Computed values

Crystal, Space group, System, Theory, Mean distance from S to 2 O neighbours (for the defect's S) [Å], Bond length Li-O (the shortest at the defect) [Å]
beta-gallium sesquioxide, C2/m, "S_O-Li_Ga pair, net charge +2, Ga and O sites with coordination numbers 6 and 4 respectively, near-Cs geometry of C1 symmetry", PBEsol at r2SCAN's lattice, 1.599, 1.776